Crystal  Case  Method  Remark  Result
a-Si₃N₄ with an areal density of 4.3 per nm² for NH₂ and 4.3 per nm² for NH  bis(ethylcyclopentadienyl)ruthenium adsorbed on a full inhibitor layer of butanal (bound by butanal → C4H8O*; 0.9 per nm²), cell footprint 1.16 nm², gas pressure set to 10 Pa  transition-state theory on HSE06-D3(BJ)//r²SCAN+rVV10  not checked against measurements; one patch of a glass that a learned potential made; the slab has a lower form; with estimated vibrations  log10 of the equilibrium fractional coverage by the intact molecule, ignoring reactions (250 °C) -3.8
bare Ru(0001) surface  TaCl5 adsorbed on a full inhibitor layer of aniline (bound by aniline → C6H6N* + ½ H2; 1.9 per nm²), cell footprint 1.57 nm², gas pressure set to 10 Pa  transition-state theory on rev-vdW-DF2//r²SCAN+rVV10  not checked against measurements; the inhibitors move aside, over an unknown barrier; with estimated vibrations  log10 of the equilibrium fractional coverage by the intact molecule, ignoring reactions (400 °C) 0.0
TiN (100), bare  bis(cyclopentadienyl)ruthenium adsorbed on a full inhibitor layer of acetylacetone (enol) (bound by Hacac → C5H7O2* + ½ H2; 3.4 per nm²), less one molecule per cell,, cell footprint 1.78 nm², gas pressure set to 10 Pa  transition-state theory on rev-vdW-DF2//r²SCAN+rVV10  not checked against measurements; with estimated vibrations  log10 of the equilibrium fractional coverage by the intact molecule, ignoring reactions (250 °C) -8.6
bare amorphous HfO2  aniline adsorbed, 1.19 nm² cell, gas at 10 Pa  transition-state theory on HSE06-D3(BJ)//r²SCAN+rVV10  not checked against measurements; one patch of a glass that a learned potential made  log10 of the equilibrium fractional coverage by the intact molecule, ignoring reactions (250 °C) 0.0
bare C54-phase TiSi₂(001)  MoCl5 adsorbed on a full inhibitor layer of acetic acid (bound by AcOH → C2H3O2* + H*; 3.2 per nm²), cell footprint 1.57 nm², gas pressure set to 10 Pa  transition-state theory on r²SCAN+rVV10  not checked against measurements; the slab has a lower form; with estimated vibrations  log10 of the equilibrium fractional coverage by the intact molecule, ignoring reactions (400 °C) -2.7
bare Ir(111) surface  tricarbonyl(trimethylenemethane)ruthenium adsorbed, cell footprint 1.02 nm², gas pressure set to 10 Pa  transition-state theory on r²SCAN+rVV10  the adsorbed molecule has a nearly broken bond  log10 of the equilibrium fractional coverage by the intact molecule, ignoring reactions (250 °C) 0.0
bare Mo(110) surface  bis(ethylcyclopentadienyl)ruthenium adsorbed on a full inhibitor layer of ethanol (bound by EtOH → C2H5O* + ½ H2; 5.9 per nm²), less one molecule per cell,, cell footprint 1.54 nm², gas pressure set to 10 Pa  transition-state theory on r²SCAN+rVV10  not checked against measurements; the reference layer relaxed to a lower form; with estimated vibrations  log10 of the equilibrium fractional coverage by the intact molecule, ignoring reactions (250 °C) -8.2
Cl-terminated Si(100)-(2×1), one Cl per surface dimer atom  B2H6 adsorbed, cell footprint 1.18 nm², gas pressure set to 10 Pa  transition-state theory on HSE06-D3(BJ)//r²SCAN+rVV10  not checked against measurements  log10 of the equilibrium fractional coverage by the intact molecule, ignoring reactions (250 °C) -8.6
bare W(110) surface  AlCl3 adsorbed on a full inhibitor layer of butanethiol (bound by BuSH → C4H9* + S* + ½ H2; 2.7 per nm²), cell footprint 1.48 nm², gas pressure set to 10 Pa  transition-state theory on r²SCAN+rVV10  not checked against measurements; the inhibitors move aside, over an unknown barrier; with estimated vibrations  log10 of the equilibrium fractional coverage by the intact molecule, ignoring reactions (250 °C) 0.0
a-Al₂O₃ (7.2 OH/nm²)  trimethylgallium adsorbed on a full inhibitor layer of aniline (bound by aniline + OH* → C6H6N* + H2O; 4.5 per nm²), less one molecule per cell,, cell footprint 1.11 nm², gas pressure set to 10 Pa  transition-state theory on ωB97M-V//r²SCAN+rVV10  not checked against measurements; one patch of a glass that a learned potential made; the slab has a lower form; with estimated vibrations  log10 of the equilibrium fractional coverage by the intact molecule, ignoring reactions (250 °C) -3.0
a-SiO₂ (4.1 OH/nm²)  TaCl5 adsorbed, cell footprint 1.45 nm², gas pressure set to 10 Pa  transition-state theory on rev-vdW-DF2//r²SCAN+rVV10  not checked against measurements; one patch of a glass that a learned potential made; the slab has a lower form  log10 of the equilibrium fractional coverage by the intact molecule, ignoring reactions (250 °C) -4.8
bare tetragonal W2N(001), of the β-Mo2N type  MoO2Cl2 adsorbed, cell footprint 1.46 nm², gas pressure set to 10 Pa  transition-state theory on rev-vdW-DF2//r²SCAN+rVV10  not checked against measurements; its electronic state is in doubt; the slab has a lower form  log10 of the equilibrium fractional coverage by the intact molecule, ignoring reactions (250 °C) 0.0
hydroxylated monoclinic ZrO2(-111), with 4.5 bridging OH per nm²  bis(ethylcyclopentadienyl)ruthenium adsorbed on a full inhibitor layer of butylphosphonic acid (bound by BuPO3H2 + OH* → PC4H10O3* + H2O; 4.5 per nm²), less one molecule per cell,, 1.33 nm² cell, gas at 10 Pa  transition-state theory on optB88-vdW//r²SCAN+rVV10  not checked against measurements; the reference layer relaxed to a lower form; with estimated vibrations  log10 of the equilibrium fractional coverage by the intact molecule, ignoring reactions (250 °C) -2.8
amorphous TiO2 with 4.1 OH per nm²  tetrakis(dimethylamido)hafnium adsorbed on a full inhibitor layer of 3-hexyne (bound by hexyne + H* → C6H11*; 2.7 per nm²), less one molecule per cell,, 1.46 nm² cell, gas at 10 Pa  transition-state theory on optB88-vdW//r²SCAN+rVV10  not checked against measurements; it binds more strongly between the inhibitors; one patch of a glass that a learned potential made; rates may be too high at low temperature; with estimated vibrations  log10 of the equilibrium fractional coverage by the intact molecule, ignoring reactions (250 °C) -5.2
bare (010) surface plane of NiSi (Pnma indexing, shortest cell edge along b)  MoCl5 adsorbed on a full inhibitor layer of aniline (bound by aniline → C6H6N* + H*; 2.7 per nm²), cell footprint 1.13 nm², gas pressure set to 10 Pa  transition-state theory on r²SCAN+rVV10  not checked against measurements; the slab has a lower form; with estimated vibrations  log10 of the equilibrium fractional coverage by the intact molecule, ignoring reactions (400 °C) 0.0
AlN(0001), with NH2 on three in four of the top Al atoms and NH3 on the rest  tetrakis(ethylmethylamido)hafnium adsorbed, 1.00 nm² cell, gas at 10 Pa  transition-state theory on r²SCAN+rVV10  not checked against measurements; crowded by its periodic images; the polar slab has an unscreened field  log10 of the equilibrium fractional coverage by the intact molecule, ignoring reactions (250 °C) -7.2
bare Si0.5Ge0.5(100), with buckled dimers (p(2×2))  GeH4 adsorbed, 1.22 nm² cell, gas at 10 Pa  transition-state theory on r²SCAN+rVV10  not checked against measurements; one random arrangement of the alloy  log10 of the equilibrium fractional coverage by the intact molecule, ignoring reactions (250 °C) -6.6
NiAl (110), bare  bis(cyclopentadienyl)ruthenium adsorbed, cell footprint 0.92 nm², gas pressure set to 10 Pa  transition-state theory on r²SCAN+rVV10  not checked against measurements  log10 of the equilibrium fractional coverage by the intact molecule, ignoring reactions (250 °C) -6.5
a-Ta₂O₅ (4.7 OH/nm²)  (ethylcyclopentadienyl)(pyrrolyl)ruthenium adsorbed, cell footprint 1.27 nm², gas pressure set to 10 Pa  transition-state theory on ωB97M-V//r²SCAN+rVV10  not checked against measurements; one patch of a glass that a learned potential made; the slab has a lower form  log10 of the equilibrium fractional coverage by the intact molecule, ignoring reactions (250 °C) 0.0
bare Pt(111) surface  aniline adsorbed, cell footprint 1.07 nm², gas pressure set to 10 Pa  transition-state theory on rev-vdW-DF2//r²SCAN+rVV10  this method missed its lab check on desorption; its electronic state is in doubt  log10 of the equilibrium fractional coverage by the intact molecule, ignoring reactions (250 °C) 0.0